DFT results

crystal & functional & remark & result \\
\hline
Pnma SrTa2O6(100) on R3c BiFeO3(11-20) & r²SCAN+rVV10 with HSE06 band edges & - & valence-band offset (SrTa$_{2}$O$_{6}$ minus BiFeO$_{3}$) -1.10 eV; conduction-band offset (SrTa$_{2}$O$_{6}$ minus BiFeO$_{3}$) 0.323 eV \\
R-3m SrCN2(01-12) on I4mm Pb2ZrTiO6(110) [perovskite (100)] & r²SCAN+rVV10 with HSE06 band edges & - & valence-band offset (SrCN$_{2}$ minus Pb$_{2}$ZrTiO$_{6}$) -0.0850 eV \\
Fddd RuGa2(001) on P-3m1 BaMg2Sb2(0001) & r²SCAN+rVV10 with HSE06 band edges & - & valence-band offset (RuGa$_{2}$ minus BaMg$_{2}$Sb$_{2}$) 1.13 eV; conduction-band offset (RuGa$_{2}$ minus BaMg$_{2}$Sb$_{2}$) 0.554 eV \\
CaSO$_{4}$(100) [Cmcm]/Bi$_{2}$O$_{2}$Te(101) [I4/mmm] heterojunction & r²SCAN+rVV10 with HSE06 band edges & - & valence-band offset (CaSO$_{4}$ minus Bi$_{2}$O$_{2}$Te) -4.76 eV; conduction-band offset (CaSO$_{4}$ minus Bi$_{2}$O$_{2}$Te) 3.25 eV \\
HgCdTe$_{2}$(001) [P$\bar{4}$m2] [zincblende (100)]/Ca$_{2}$Ge(100) [Pnma] heterojunction & r²SCAN+rVV10 with HSE06 band edges & - & valence-band offset (HgCdTe$_{2}$ minus Ca$_{2}$Ge) -1.07 eV; conduction-band offset (HgCdTe$_{2}$ minus Ca$_{2}$Ge) -1.33 eV \\
K$_{2}$HgO$_{2}$(110) [I4/mmm]/TiO$_{2}$(101) [I4$_{1}$/amd] heterojunction & r²SCAN+rVV10 with HSE06 band edges & - & valence-band offset (K$_{2}$HgO$_{2}$ minus TiO$_{2}$) 0.468 eV; conduction-band offset (K$_{2}$HgO$_{2}$ minus TiO$_{2}$) 0.163 eV \\
film of LiO(0001) (P6_3/mmc) on BaNiO3(10-10) (P6_3/mmc) & r²SCAN+rVV10 with HSE06 band edges & - & valence-band offset (LiO minus BaNiO$_{3}$) 1.07 eV; conduction-band offset (LiO minus BaNiO$_{3}$) 2.23 eV \\
P21/c La2SiO5(100) on Pnma GeSe(100) & r²SCAN+rVV10 with HSE06 band edges & - & valence-band offset (La$_{2}$SiO$_{5}$ minus GeSe) -2.74 eV; conduction-band offset (La$_{2}$SiO$_{5}$ minus GeSe) 2.17 eV \\
CaMoO$_{4}$(112) [I4$_{1}$/a]/AgYTe$_{2}$(100) [P$\bar{4}$2$_{1}$m] heterojunction, lattice match 2 & r²SCAN+rVV10 with HSE06 band edges & - & valence-band offset (CaMoO$_{4}$ minus AgYTe$_{2}$) -3.84 eV; conduction-band offset (CaMoO$_{4}$ minus AgYTe$_{2}$) -0.460 eV \\
Ama2 Sr2SnS4(010) on P21/c La2SiO5(10-1) & r²SCAN+rVV10 with HSE06 band edges & - & valence-band offset (Sr$_{2}$SnS$_{4}$ minus La$_{2}$SiO$_{5}$) 1.35 eV; conduction-band offset (Sr$_{2}$SnS$_{4}$ minus La$_{2}$SiO$_{5}$) -1.31 eV \\
WSe$_{2}$(0001) [P6$_{3}$/mmc]/MgAl$_{2}$C$_{2}$(0001) [P$\bar{3}$m1] heterojunction & r²SCAN+rVV10 with HSE06 band edges & - & valence-band offset (WSe$_{2}$ minus MgAl$_{2}$C$_{2}$) -0.820 eV; conduction-band offset (WSe$_{2}$ minus MgAl$_{2}$C$_{2}$) -1.93 eV \\
BaTiSi$_{3}$O$_{9}$(0001) [P$\bar{6}$c2]/ZnSe(111)A [F$\bar{4}$3m] heterojunction & r²SCAN+rVV10 with HSE06 band edges & - & valence-band offset (BaTiSi$_{3}$O$_{9}$ minus ZnSe) -2.31 eV; conduction-band offset (BaTiSi$_{3}$O$_{9}$ minus ZnSe) 0.414 eV \\
Zn$_{3}$Mo$_{2}$O$_{9}$(001) [P2$_{1}$/m]/CuGaSe$_{2}$(101) [I$\bar{4}$2d] heterojunction & r²SCAN+rVV10 with HSE06 band edges & - & valence-band offset (Zn$_{3}$Mo$_{2}$O$_{9}$ minus CuGaSe$_{2}$) -2.39 eV; conduction-band offset (Zn$_{3}$Mo$_{2}$O$_{9}$ minus CuGaSe$_{2}$) 0.650 eV \\
F-43m BeTe(110) on Pm-3m BaSnO3(100), fit 2 & r²SCAN+rVV10 with HSE06 band edges & - & valence-band offset (BeTe minus BaSnO$_{3}$) 2.69 eV; conduction-band offset (BeTe minus BaSnO$_{3}$) 2.49 eV \\
SrO$_{2}$(001) [I4/mmm]/C(100) [Fd$\bar{3}$m] heterojunction & r²SCAN+rVV10 with HSE06 band edges & - & valence-band offset (SrO$_{2}$ minus C) 0.385 eV; conduction-band offset (SrO$_{2}$ minus C) -0.216 eV \\
Si$_{3}$N$_{4}$(10$\bar{1}$0) [P31c]/ZnGeN$_{2}$(010) [Pna2$_{1}$] heterojunction & r²SCAN+rVV10 with HSE06 band edges & - & valence-band offset (Si$_{3}$N$_{4}$ minus ZnGeN$_{2}$) 0.409 eV; conduction-band offset (Si$_{3}$N$_{4}$ minus ZnGeN$_{2}$) 3.29 eV \\
BaSe(100) [Fm$\bar{3}$m]/Rb$_{2}$PtC$_{2}$(10$\bar{1}$0) [P$\bar{3}$m1] heterojunction & r²SCAN+rVV10 with HSE06 band edges & - & valence-band offset (BaSe minus Rb$_{2}$PtC$_{2}$) -2.14 eV; conduction-band offset (BaSe minus Rb$_{2}$PtC$_{2}$) -0.960 eV \\
BN(0001) [P6$_{3}$/mmc]/KHoS$_{2}$(0001) [R$\bar{3}$m] heterojunction & r²SCAN+rVV10 with HSE06 band edges & 4f levels left out & valence-band offset (BN minus KHoS$_{2}$) -4.79 eV; conduction-band offset (BN minus KHoS$_{2}$) -2.46 eV \\
F-43m ZnTe(110) on Pnma Sr3GeO(100) & r²SCAN+rVV10 with HSE06 band edges & - & valence-band offset (ZnTe minus Sr$_{3}$GeO) -1.19 eV; conduction-band offset (ZnTe minus Sr$_{3}$GeO) 0.182 eV \\
Pbca HfO2(010) on P4/mmm Ca3BN3(110) & r²SCAN+rVV10 with HSE06 band edges & - & valence-band offset (HfO$_{2}$ minus Ca$_{3}$BN$_{3}$) -2.51 eV; conduction-band offset (HfO$_{2}$ minus Ca$_{3}$BN$_{3}$) 2.20 eV \\
I-42d MgGeP2(110) on Pnma LaAsTe(100) & r²SCAN+rVV10 with HSE06 band edges & - & valence-band offset (MgGeP$_{2}$ minus LaAsTe) -1.10 eV; conduction-band offset (MgGeP$_{2}$ minus LaAsTe) 0.532 eV \\
RuSi(100) [P2$_{1}$3]/MgO(100) [Fm$\bar{3}$m] heterojunction & r²SCAN+rVV10 with HSE06 band edges & - & valence-band offset (RuSi minus MgO) 3.24 eV; conduction-band offset (RuSi minus MgO) -2.75 eV \\
CaIr$_{2}$P$_{2}$(10$\bar{1}$0) [P3$_{2}$21]/SnO$_{2}$(110) [P4$_{2}$/mnm] heterojunction & r²SCAN+rVV10 with HSE06 band edges & - & valence-band offset (CaIr$_{2}$P$_{2}$ minus SnO$_{2}$) 3.16 eV; conduction-band offset (CaIr$_{2}$P$_{2}$ minus SnO$_{2}$) 0.978 eV \\
LiTa$_{3}$O$_{8}$(010) [C2/c]/BaS$_{3}$(001) [P$\bar{4}$2$_{1}$m] heterojunction & r²SCAN+rVV10 with HSE06 band edges & - & valence-band offset (LiTa$_{3}$O$_{8}$ minus BaS$_{3}$) -2.22 eV; conduction-band offset (LiTa$_{3}$O$_{8}$ minus BaS$_{3}$) 0.230 eV \\
GaSb(110) [F$\bar{4}$3m]/Ta$_{3}$N$_{5}$(001) [Cmcm] heterojunction & r²SCAN+rVV10 with HSE06 band edges & - & valence-band offset (GaSb minus Ta$_{3}$N$_{5}$) 1.20 eV; conduction-band offset (GaSb minus Ta$_{3}$N$_{5}$) -0.423 eV \\
BaZnO$_{2}$(10$\bar{1}$0) [P3$_{1}$21]/InGaSb$_{2}$(100) [P$\bar{4}$m2] [zincblende (110)] heterojunction & r²SCAN+rVV10 with HSE06 band edges & - & valence-band offset (BaZnO$_{2}$ minus InGaSb$_{2}$) -2.39 eV; conduction-band offset (BaZnO$_{2}$ minus InGaSb$_{2}$) 1.48 eV \\
CaZn$_{2}$P$_{2}$(0001) [P$\bar{3}$m1]/Si(111) [Fd$\bar{3}$m] heterojunction, lattice match 3 & r²SCAN+rVV10 with HSE06 band edges & - & valence-band offset (CaZn$_{2}$P$_{2}$ minus Si) -0.122 eV; conduction-band offset (CaZn$_{2}$P$_{2}$ minus Si) 0.259 eV \\
Bi$_{2}$TeO$_{6}$(110) [Cmce]/RuP$_{2}$(010) [Pnnm] heterojunction & r²SCAN+rVV10 with HSE06 band edges & - & valence-band offset (Bi$_{2}$TeO$_{6}$ minus RuP$_{2}$) -1.82 eV; conduction-band offset (Bi$_{2}$TeO$_{6}$ minus RuP$_{2}$) 0.102 eV \\
BaO(100) [Fm$\bar{3}$m]/BaTiO$_{3}$(100) [Amm2] heterojunction & r²SCAN+rVV10 with HSE06 band edges & - & valence-band offset (BaO minus BaTiO$_{3}$) 0.167 eV; conduction-band offset (BaO minus BaTiO$_{3}$) -0.122 eV \\
Ima2 Sr2In2O5(100) on F-43m AlAs(110) & r²SCAN+rVV10 with HSE06 band edges & - & valence-band offset (Sr$_{2}$In$_{2}$O$_{5}$ minus AlAs) -1.39 eV; conduction-band offset (Sr$_{2}$In$_{2}$O$_{5}$ minus AlAs) -1.07 eV \\
BeTe(110) [F$\bar{4}$3m]/CdS(11$\bar{2}$0) [P6$_{3}$mc] heterojunction & r²SCAN+rVV10 with HSE06 band edges & - & valence-band offset (BeTe minus CdS) 1.11 eV; conduction-band offset (BeTe minus CdS) 1.30 eV \\
BAs(110) [F$\bar{4}$3m]/PbClF(001) [P4/nmm] heterojunction & r²SCAN+rVV10 with HSE06 band edges & - & valence-band offset (BAs minus PbClF) 3.29 eV; conduction-band offset (BAs minus PbClF) 0.756 eV \\